crystal; system; method; remark; monolayer thickness (from the uncoated surface's top atom to the molecules', not counting H) [Å]
bare monoclinic ZrO2(-111) substrate; ordered monolayer of the thiol C12H23F3S (R-SH → RS* + H*, R = 12,12,12-trifluorododecyl, H* on a surface anion), 2.25 molecules/nm², 1 per cell; rev-vdW-DF2; this kind of calculation missed its lab check; 8.5